## bare amorphous Al2O3, surface Al atom (bonded to 5 O; 2.5 Å below the adsorbate-free surface's top heavy atom) beside reacted ZnEt2 (split into C2H5Zn (on O) and C2H5 (on Al)), coverage 0.90 per nm²
PBEsol ΔSCF on r2SCAN+rVV10 geometries results
remark: its lab check passed, but had no case like this; one small patch, and a learned potential made the glass; its calibration, in a metal, may not carry over; other products may be lower
core-level Al 2p3/2 binding energy (from the vacuum level of the adsorbate-free surface, calibrated to one measured line): 80.25 eV

## (101)-oriented α-cristobalite SiO₂ with surface concentrations of 2.4 × 10¹⁴ OSi(CH3)3/cm² and 2.4 × 10¹⁴ OH/cm², Al atom (bonded to C and 2 Cl, and to O of the surface) of intact adsorbed AlMeCl2, coverage = 0.61/nm2
HSE06 ΔSCF on r2SCAN+rVV10 geometries results
remark: its lab check passed, but had no case like this; one of several forms of this termination; its calibration, in a metal, may not carry over
core-level Al 2p3/2 binding energy (from the vacuum level of the adsorbate-free surface, calibrated to one measured line): 79.36 eV